First-principles data

According to RPBE//rev-vdW-DF2, SiH4* dissociation into SiH3* + H* on the Mo(110) surface at an acac coverage of 1.7 nm⁻² (1.75 nm² cell, acac: acetylacetonate) (remark: an adsorbed state may be short-lived; the search may have missed a lower arrangement of the layer; no saddle, as the path falls straight to the products; the top lies below the separated reactants or products) has an energy of the proposed path's top above the separately adsorbed products of 0.66 eV.